DFT results

## zinc-blende InP in F-43m, -3% biaxial strain in the (001) plane
HSE06@PBE results
theoretical energy band gap: 1.18 eV
measured: unstrained InP (zincblende, F-43m): band gap 1.42 eV (0 K)

## InAuO in P4/mmm
PBEsol results
crystal density: 10.61 g/cm3
average nearest-neighbor distance: 2.324 Å
unit-cell parameter a: 3.335 Å
length of lattice vector c: 4.613 Å
⟨d_NN⟩ (Au site, 4-fold coordination): 2.358 Å

## chromium niobate in No. 65
PBE results
remark: doubtful: it includes the strain energy of another functional's geometry
formation energy: -2.34 eV per atom

## Nb₃TaSe₆ in No. 6, +1% biaxial strain in the (001) plane
PBE results
average volume per atom: 20.9 Å³ per atom

## strontium fluoride in No. 62
HSE06@PBE results
theoretical smallest valence-to-conduction band gap at the same k-point: 9.529 eV

## niobium tin carbide MAX phase in No. 194
PET-OMat-S (machine-learned potential) results
single-crystal elastic constant C44: 95.47 GPa

## GaSnCu₆ in No. 25
PBEsol results
crystal density: 9.129 g/cm3
average nearest-neighbor distance: 2.566 Å
unit-cell parameter a: 4.241 Å
b lattice parameter: 5.339 Å
length of lattice vector c: 4.577 Å
⟨d_NN⟩ (Ga site, 12-fold coordination): 2.615 Å

## Ti2N2O in Cmc21
r2SCAN results
theoretical energy band gap: 2.45 eV